Crystal; Symmetry; System; Theory; DOS within ~0.2 eV of E_F [states/eV per atom]
Ti2TaW2Mo4; C2/m; (100)-oriented surface, 19.1-Å-thick slab; HSE; 0.632